| Crystal | Symmetry | Method | Result |
|---|---|---|---|
| Pt-Zn-Ga compound Pt2Zn2Ga | P-3m1 | DFT-r2SCAN | perceptual lightness L* 76; CIE a* 4; CIE 1976 b* coordinate -4; C* 6 |
| yttrium ruthenium zinc carbide YRu2Zn2C | P4/mmm | DFT-r2SCAN | resistivity–mean free path product along the worst axis 20.0 ×10⁻¹⁶ Ω m² |
| lithium strontium nitride LiSrN | P42/mmc | DFT-r2SCAN | mean atoms-in-molecules (AIM) charge on Li 0.84 e; mean atoms-in-molecules (AIM) charge on Sr 1.36 e; mean atoms-in-molecules (AIM) charge on N -2.20 e |
| ordered ScGa0.8Al0.2 | P4/mmm | DFT-r2SCAN | imaginary part of the interband dielectric function at 3 eV 16; imaginary part of the interband dielectric function at 5 eV 8.2 |
| Zr-Ir-Bi compound Zr4IrBi2 | I4/mcm | DFT-r2SCAN | E_f -0.64 eV/atom |
| Li3Co3(PO4)4 | P1 | r²SCAN+U | total magnetic moment per atom 0.08 μB/atom |
| EuTl3 | Pm-3m | DFT-r2SCAN | Fermi-level DOS including spin-orbit effects 0.76 per eV per atom |
| In-Ga-Sn compound In6GaSn2 | C2/m | DFT-r2SCAN | imaginary part of the interband dielectric function at 3 eV 6.2; imaginary part of the interband dielectric function at 5 eV 1.4 |
| ZrCo6Ga5 | Cmmm | DFT-r2SCAN | ⟨V_Bader⟩(Zr) 12.1 Å³; ⟨V_Bader⟩(Co) 12.6 Å³; ⟨V_Bader⟩(Ga) 12.3 Å³ |
| Y-Cu-Al compound Y3Cu7Al2 | R-3m | DFT-r2SCAN | electronic DOS at the Fermi energy 0.61 per eV per atom |
| Ni-Ir-Zn compound Ni2IrZn | Pmm2 | DFT-r2SCAN | K 229 GPa |
| calcium cadmium uranium sulfide Ca2CdUS6 | R3 | r²SCAN+rVV10 | mean atoms-in-molecules (AIM) charge on Ca 1.54 e; mean atoms-in-molecules (AIM) charge on Cd 1.04 e; mean atoms-in-molecules (AIM) charge on U 2.19 e; mean atoms-in-molecules (AIM) charge on S -1.05 e |